Computed values

crystal; symmetry; functional; result; experiment
Mg8ZnN6; P63/mcm; Boltzmann equation in r2SCAN; "wave-like tunneling fraction of the lattice thermal conductivity at 300 K from the Boltzmann transport equation with r2SCAN 10.57 %; ratio of largest to smallest principal lattice thermal conductivity at 300 K from the phonon Boltzmann equation at the r²SCAN level 1.42; r2SCAN BTE phonon thermal conductivity κ_ph in the direction of poorest heat conduction at 300 K 6.09 W/m-K; mean relative spectral width of the phonon modes at 300 K from Boltzmann transport theory at the r²SCAN level 2.55 %; mean phonon thermal conductivity at 300 K calculated with the r2SCAN functional 6.95 W/m-K"; -
half-Heusler TiCoSb; F-43m; Boltzmann equation in r2SCAN; "wave-like tunneling fraction of the lattice thermal conductivity at 300 K from the Boltzmann transport equation with r2SCAN 0.38 %; ratio of largest to smallest principal lattice thermal conductivity at 300 K from the phonon Boltzmann equation at the r²SCAN level 1.00; r2SCAN BTE phonon thermal conductivity κ_ph in the direction of poorest heat conduction at 300 K 24.97 W/m-K; mean relative spectral width of the phonon modes at 300 K from Boltzmann transport theory at the r²SCAN level 0.39 %; mean phonon thermal conductivity at 300 K calculated with the r2SCAN functional 24.97 W/m-K"; thermal conductivity 8.07 W/(m K) (half-Heusler, 300 K, lattice part, electronic part subtracted by Wiedemann-Franz law)
Sc3Cu2AgSe6; C2/m; Boltzmann equation in r2SCAN; "wave-like tunneling fraction of the lattice thermal conductivity at 300 K from the Boltzmann transport equation with r2SCAN 34.00 %; mean relative spectral width of the phonon modes at 300 K from Boltzmann transport theory at the r²SCAN level 7.50 %"; -
BaGe2O5 (barium digermanate); Cmce; Boltzmann equation in r2SCAN; "wave-like tunneling fraction of the lattice thermal conductivity at 300 K from the Boltzmann transport equation with r2SCAN 6.80 %; mean relative spectral width of the phonon modes at 300 K from Boltzmann transport theory at the r²SCAN level 1.73 %"; -
Ga2Sr2O5; Pbca; Boltzmann equation in r2SCAN; "wave-like tunneling fraction of the lattice thermal conductivity at 300 K from the Boltzmann transport equation with r2SCAN 24.35 %; mean relative spectral width of the phonon modes at 300 K from Boltzmann transport theory at the r²SCAN level 3.19 %"; -
C (carbon); Immm; Boltzmann equation in r2SCAN+rVV10; "wave-like tunneling fraction of the lattice thermal conductivity at 300 K from the Boltzmann transport equation with r2SCAN 0.20 %; mean relative spectral width of the phonon modes at 300 K from Boltzmann transport theory at the r²SCAN level 0.13 %; average κ_lat (r2SCAN+vdW, 300 K) 88.0 W/m-K"; C (diamond, Fd-3m): thermal conductivity 19.5 W/(cm K) (300 K)
Sn4AlGaRb2; P21; Boltzmann equation in r2SCAN; "wave-like tunneling fraction of the lattice thermal conductivity at 300 K from the Boltzmann transport equation with r2SCAN 14.34 %; ratio of largest to smallest principal lattice thermal conductivity at 300 K from the phonon Boltzmann equation at the r²SCAN level 1.42; r2SCAN BTE phonon thermal conductivity κ_ph in the direction of poorest heat conduction at 300 K 0.71 W/m-K; mean relative spectral width of the phonon modes at 300 K from Boltzmann transport theory at the r²SCAN level 2.97 %; average κ_L at 300 K (BTE, r2SCAN) 0.90 W/m-K"; -
ordered Sn0.5Ge0.5Te; P2/m; Boltzmann equation in r2SCAN+rVV10; "wave-like tunneling fraction of the lattice thermal conductivity at 300 K from the Boltzmann transport equation with r2SCAN 2.70 %; mean relative spectral width of the phonon modes at 300 K from Boltzmann transport theory at the r²SCAN level 1.58 %"; -
Zn2Ge2AsP3; C2; Boltzmann equation in r2SCAN; "wave-like tunneling fraction of the lattice thermal conductivity at 300 K from the Boltzmann transport equation with r2SCAN 0.31 %; lattice thermal conductivity anisotropy κ_max/κ_min at 300 K (r2SCAN) 1.2; minimum over directions of the r2SCAN lattice thermal conductivity (LTC) at 300 K 25.76 W/m-K; mean relative phonon linewidth at 300 K (r2SCAN) 0.7 %; average κ_L at 300 K (BTE, r2SCAN) 28.03 W/m-K"; -
antipolar orthorhombic zirconium oxide; -; Boltzmann equation in r2SCAN; "wave-like tunneling fraction of the lattice thermal conductivity at 300 K from the Boltzmann transport equation with r2SCAN 6.04 %; lattice thermal conductivity anisotropy κ_max/κ_min at 300 K (r2SCAN) 1.3; minimum over directions of the r2SCAN lattice thermal conductivity (LTC) at 300 K 9.40 W/m-K; mean relative phonon linewidth at 300 K (r2SCAN) 1.7 %; average κ_L at 300 K (BTE, r2SCAN) 10.87 W/m-K"; ZrO2 (phase not stated): thermal conductivity 0.0195 W/(cm K) (ceramic, 298 K)
indium beta-alumina (Al11InO17); -; Boltzmann equation in r2SCAN; "wave-like tunneling fraction of the lattice thermal conductivity at 300 K from the Boltzmann transport equation with r2SCAN 13.04 %; mean relative spectral width of the phonon modes at 300 K from Boltzmann transport theory at the r²SCAN level 1.47 %"; -
PtSrTeO6; P312; Boltzmann equation in r2SCAN; "wave-like tunneling fraction of the lattice thermal conductivity at 300 K from the Boltzmann transport equation with r2SCAN 1.19 %; ratio of largest to smallest principal lattice thermal conductivity at 300 K from the phonon Boltzmann equation at the r²SCAN level 2.88; r2SCAN BTE phonon thermal conductivity κ_ph in the direction of poorest heat conduction at 300 K 4.39 W/m-K; mean relative spectral width of the phonon modes at 300 K from Boltzmann transport theory at the r²SCAN level 0.77 %; mean phonon thermal conductivity at 300 K calculated with the r2SCAN functional 9.9 W/m-K"; -
Cd2HgMgS4; I-42m; Boltzmann equation in r2SCAN+rVV10; "wave-like tunneling fraction of the lattice thermal conductivity at 300 K from the Boltzmann transport equation with r2SCAN 5.27 %; ratio of largest to smallest principal lattice thermal conductivity at 300 K from the phonon Boltzmann equation at the r²SCAN level 1.28; r2SCAN BTE phonon thermal conductivity κ_ph in the direction of poorest heat conduction at 300 K 1.64 W/m-K; mean relative spectral width of the phonon modes at 300 K from Boltzmann transport theory at the r²SCAN level 1.91 %; average κ_lat (r2SCAN+vdW, 300 K) 2 W/m-K"; -
Sn2CdBeAs4; I-42m; Boltzmann equation in r2SCAN+rVV10; "wave-like tunneling fraction of the lattice thermal conductivity at 300 K from the Boltzmann transport equation with r2SCAN 0.50 %; ratio of largest to smallest principal lattice thermal conductivity at 300 K from the phonon Boltzmann equation at the r²SCAN level 1.29; r2SCAN BTE phonon thermal conductivity κ_ph in the direction of poorest heat conduction at 300 K 11.55 W/m-K; mean relative spectral width of the phonon modes at 300 K from Boltzmann transport theory at the r²SCAN level 0.54 %; average κ_lat (r2SCAN+vdW, 300 K) 13.8 W/m-K"; -
defect chalcopyrite cadmium gallium telluride; I-4; Boltzmann equation in r2SCAN+rVV10; "wave-like tunneling fraction of the lattice thermal conductivity at 300 K from the Boltzmann transport equation with r2SCAN 1.17 %; ratio of largest to smallest principal lattice thermal conductivity at 300 K from the phonon Boltzmann equation at the r²SCAN level 1.16; r2SCAN BTE phonon thermal conductivity κ_ph in the direction of poorest heat conduction at 300 K 3.32 W/m-K; mean relative spectral width of the phonon modes at 300 K from Boltzmann transport theory at the r²SCAN level 1.01 %; average κ_lat (r2SCAN+vdW, 300 K) 3.49 W/m-K"; -
Ge3N4 (trigermanium tetranitride); P31c; Boltzmann equation in r2SCAN; "wave-like tunneling fraction of the lattice thermal conductivity at 300 K from the Boltzmann transport equation with r2SCAN 0.87 %; ratio of largest to smallest principal lattice thermal conductivity at 300 K from the phonon Boltzmann equation at the r²SCAN level 1.53; minimum over directions of the r2SCAN lattice thermal conductivity (LTC) at 300 K 38.6 W/m-K; mean relative spectral width of the phonon modes at 300 K from Boltzmann transport theory at the r²SCAN level 0.21 %; average κ_L at 300 K (BTE, r2SCAN) 45.49 W/m-K"; -